compound & space group & system & lab value & theory & E_form [eV per atom] \\
\hline
PdSbO4 & I41md & - & - & r²SCAN & -1.05 \\
tetragonal Pr2MoC2 & P42/mnm & - & - & r²SCAN & -0.25 \\
orthorhombic Ca2SnS4 & Cmmm & - & - & r²SCAN & -1.60 \\
trigonal Zr3C2 & P-3m1 & - & - & r²SCAN & -0.85 \\
Fe5B6 & Cmmm & - & - & r²SCAN & -0.19 \\
tetragonal Ba2LuO4 & I4/mmm & - & - & r²SCAN & -2.98 \\
monoclinic Ta11WSi24 & C2 & - & - & r²SCAN & -0.44 \\
Ta54P & P4/mmm & no spin & - & r²SCAN & 0.00 \\
Mn5Ge & Cmmm & - & - & r²SCAN+rVV10 & -0.10 \\
orthorhombic LaPdZn & Pnma & - & - & r²SCAN & -0.72 \\
LiCu2Si & Fm-3m & - & - & r²SCAN & -0.21 \\
monoclinic Ba2Cu2ZrSe5 & C2/m & - & - & r²SCAN & -1.52 \\
AlV2O4 & Fd-3m & - & - & r²SCAN & -2.83 \\
triclinic HeCu48Ge18 & P1 & without spin polarization & - & r²SCAN & 0.08 \\
rhombohedral Ti3NbC4 & R-3m & - & - & r²SCAN & -0.91 \\
Ca4Cu3Si & Pmm2 & - & - & r²SCAN & -0.23 \\
tetragonal CsZn4P3 & P4/mmm & - & - & r²SCAN & -0.42 \\
orthorhombic AcIr2Ga4 & Pnma & - & - & r²SCAN & -0.68 \\
fluorite-type magnesium fluoride & - & - & MgF2 (P42/mnm): formation enthalpy = -261.5 kcal/mol, or -3.78 eV/atom & r²SCAN & -3.68 \\
cubic Ti6IrGa & Pm-3 & - & - & r²SCAN & -0.47 \\
Pb(SO3)2 & Pa-3 & no spin & - & HSE & -0.94 \\
tetragonal Pd4Au3In & I4/mmm & - & - & r²SCAN & -0.31 \\
HfTa3C4 & Cmmm & - & - & r²SCAN & -0.81 \\
Sr2NiRh3 & R-3m & - & - & r²SCAN & -0.22 \\
monoclinic DyTiO3Cl & C2/m & - & - & r²SCAN & -3.42 \\
6H-perovskite Ba3NiRu2O9 & - & - & - & r²SCAN & -2.08 \\
tetragonal HoZrSb & I4/mmm & - & - & r²SCAN+rVV10 & -0.94 \\
orthorhombic LiCrTi2N4 & Imma & - & - & GGA-PBEsol & -1.27 \\
monoclinic ordered Ga0.25Al0.75N & Pm & - & - & r²SCAN & -1.39 \\
tetragonal RuIn7Ga8Sb16 & I-42m & - & - & r²SCAN+rVV10 & -0.12 \\
Pu6HfO12 & R-3 & - & - & r²SCAN & -3.58 \\
hexagonal Hf6NiGa2 & P-62m & - & - & r²SCAN+rVV10 & -0.43 \\